Simulation summary

| Crystal | Symmetry | System | Method | Remark | Result | experimental value |
|---|---|---|---|---|---|---|
| TiVMnFe(110) slab | P4mm | 8.1 Å thick | AM05 | doubtful: it includes the strain energy of another functional's geometry | surface energy 3.22 J m⁻² | - |
| CdI2-type GeI2 | P-3m1 | 2D form, 4 monolayers | DFT-LDA | - | CBM effective mass 0.20 m_e | - |
| ZrO2 | - | (010) film, about 10 Å thick, with Se for the outermost O | GGA-PBE | - | mean nearest-neighbour (NN) spacing 2.216 angstrom; vertical height h between the lowest and highest atoms 10.36 angstrom; substituent–host nearest-neighbor distance in the film 2.870 angstrom | - |
| AuInTe2(11-20) slab | R3m | 9.1 Å thick | GGA-PBEsol | - | surface energy 0.20 J m⁻² | - |
| Zr3CN2 | P-3m1 | - | DFT-LDA | - | density of states N(E) averaged over approximately EF ± 0.2 eV 0.303 states/eV per atom | - |
| Zr3VN4 | Cmmm | - | MACE-MPA-0 (machine-learned potential) | - | Voigt–Reuss–Hill shear modulus 112.3 GPa; modulus of elasticity (Hill average) 286.5 GPa; highest Gamma-point phonon wavenumber of the calculated cell 490.1 1/cm; Voigt-Reuss-Hill Poisson ratio ν_VRH 0.276; longitudinal sound speed in the polycrystalline material 7.249 km/s; polycrystalline transverse sound velocity 4.033 km/s | - |
| GaTe | I4/mcm | - | DFT-LDA | - | ΔEf -0.21 eV per atom | GaTe (C2/m): formation enthalpy -78.8 kJ/mol (298 K, calorimetry) |
| LaBi3Al4O12 | Im-3m | - | GGA-PBEsol | - | volume per atom 10.6 Å^3/atom | - |
| trigonal PtBi2(10-10) slab | P31m | 17.3 Å thick | GGA-PBE | - | density of states N(E) averaged over approximately EF ± 0.2 eV 0.538 states/eV per atom | - |
| chalcopyrite LiInTe2(110) slab | I-42d | 9.2 Å thick | HSE | - | calculated energy gap 2.43 eV | bulk LiInTe2 (tetragonal, I-42d): band gap 1.5 eV (direct) |
| PtCoO2 | R-3m | (11-20) surface, 8.4 Å film | PBE+U | - | density of states N(E) averaged over approximately EF ± 0.2 eV 0.299 states/eV per atom | - |
| In5P2As2Sb | I-4m2 | (100) surface, 8.6 Å film | GGA-PBE | - | electron affinity 3.94 eV | - |